Calculated properties

When a (101)-oriented film of Sc$_{2}$Sb (around 7 Å in thickness) is calculated with LDA, the density of states within about 0.2 eV of the Fermi level is 1.321 states/eV per atom.

When HfNb$_{2}$VN$_{4}$ (P3m1, trigonal) is calculated with PET-OMat-S (machine-learned potential), the volume is 10.5 Å³/atom.